Zr2InN (P63/mmc), Al substituting for In, 1 in 8 / SG4 / electronic density of states near the Fermi level (within about 0.4 eV): 0.397 states/eV per atom
Hf2MoN3 (P-6m2), O substituting for N (site 3 of 3), 1 in 24 / r²SCAN / electronic density of states near the Fermi level (within about 0.4 eV): 0.500 states/eV per atom
Ti2NbPd8 (#12) / optB88-vdW / electronic density of states near the Fermi level (within about 0.4 eV): 0.604 states/eV per atom
ordered CoGa0.25Al0.75 (#47), neutral vacant cobalt site (next to 4 Al and 4 Ga), periodic cell with 32 atoms / HISS / electronic density of states near the Fermi level (within about 0.4 eV): 0.163 states/eV per atom
Ca2CuO3 (Immm) / PBEsol+U / electronic density of states near the Fermi level (within about 0.4 eV): 0.126 states/eV per atom
Ti3W (#63), neutral vacant titanium site (14-fold site), periodic cell with 32 atoms / HSE / electronic density of states near the Fermi level (within about 0.4 eV): 0.945 states/eV per atom
La2CrGa6 (#225), neutral interstitial chromium, periodic cell with 36 atoms / GGA-PBEsol (remark: not the ground state; doubtful) / electronic density of states near the Fermi level (within about 0.4 eV): 0.486 states/eV per atom / spin polarization P close to the Fermi level: 9.35 % / total spin magnetic moment of the cell: 5.579 Bohr magnetons / highest spin magnetic moment among all atomic sites: 2.027 Bohr magnetons
TaSi2 (P3112), Nb substituting for Si, 1 in 18 / GGA-PBEsol / electronic density of states near the Fermi level (within about 0.4 eV): 0.344 states/eV per atom